First-principles data

## Al2SiO5 on GaN(0001), N atom (bonded to 3 Ga at 1.92 to 1.94 Å; 0.0 Å from the defect's centre; 1.2 Å into the GaN from the interface at the N face (000-1) of GaN) at an N dangling bond (backed by three Ga) (charge 0; spin moment 1 μB; 1.2 Å into the GaN from the interface at the N face (000-1) of GaN) in a stack
hybrid DFT (HSE06) results
remark: one small model of the interface
IAO partial charge on N in the ground state: -0.57 e

## a-HfO2 on a-InGaZn4O7, added N atom (bonded to 2 O at 1.20 to 1.27 Å and 1 Zn at 2.19 Å; 1.5 Å into the amorphous InGaZn4O7 from the interface) at an O vacancy with 2 N in place of 2 O beside it (charge +6; 1.3 Å into the amorphous InGaZn4O7 from the interface) in a stack
hybrid DFT (HSE06) results
remark: one small model of the interface; includes a wider rearrangement of the stack; an unsure alignment; atoms move off their sites; the defect has rebonded away from its first site
IAO partial charge on N in the ground state: 0.27 e

## Si(001) with an overlayer of Si2N2O, N atom (bonded to 3 Si at 1.69 to 1.75 Å; 2.9 Å from the defect's centre; 3.6 Å into the amorphous Si2N2O from the interface) at an N vacancy (charge +1; 4.6 Å into the amorphous Si2N2O from the interface) in a stack
hybrid DFT (HSE06) results
remark: one small model of the interface
IAO partial charge on N in the ground state: -1.09 e